Calculated properties

According to DFT-r2SCAN, double perovskite Sr2NiWO6 in I4/m, no. 87 has a net moment of 0.00 μB per atom.

According to DFT-r2SCAN, Th3Pt4 in R-3, no. 148 has a net moment of 0.00 μB per atom.

According to vdW-DF-cx, InAsTe3 in P2_1/m, no. 11 has a net moment of 0.00 μB per atom.

According to DFT-r2SCAN, La4Zn2O in I4/mmm, no. 139 has a net moment of 0.00 μB per atom.

At the r²SCAN+rVV10 level, Hf3Te2 in I4/mmm shows a net moment of 0.00 μB per atom.

At the DFT-r2SCAN level, BaCo5As3 in Cmcm, no. 63 shows a net moment of 0.00 μB per atom.

At the r²SCAN+rVV10 level, Au2SnSeS2 in Cmc2_1, no. 36 shows a net moment of 0.00 μB per atom.

According to r²SCAN+rVV10, MgCoGe in P4/nmm, no. 129 (remark: the magnetic order is undecided) has a net moment of 0.00 μB per atom.

According to DFT-r2SCAN, Mn2Co3Al in Cmmm, no. 65 has a net moment of 1.35 μB per atom.

According to r²SCAN+D4, C16H10N2 in P2_1/c, no. 14 has a net moment of 0.00 μB per atom.

At the r²SCAN+rVV10 level, CaZn2O3 in Immm, no. 71 shows a net moment of 0.00 μB per atom.

At the DFT-r2SCAN level, ZnBeSi2N4 in Pc, no. 7 shows a net moment of 0.00 μB per atom.

At the r²SCAN+rVV10 level, MgAl10O16 in R3m shows a net moment of 0.00 μB per atom.

According to DFT-r2SCAN, Mg3IrO6 in R-3, no. 148 has a net moment of 0.00 μB per atom.

At the DFT-r2SCAN level, Mn5Ga3 in Cmmm, no. 65 shows a net moment of 0.00 μB per atom.

According to HSE06+D3, Cu2BeGeTe4 in I-42m, no. 121 has a net moment of 0.00 μB per atom.